DFT results

With DD-PBE0 on HSE06 geometries, we obtain for S on N's site next to Sc on Al's site in wurtzite AlN (P63mc) (charge 0, spin 1/2, about Cs symmetry, nucleus: Al with 4 N at 1.85 to 1.95 Å, 2.81 Å from the atom with the most spin) a quadrupole coupling eQVzz/h of ²⁷Al of 3.44 MHz and a net spin on the atom (in its Voronoi cell) of 0.016 electrons.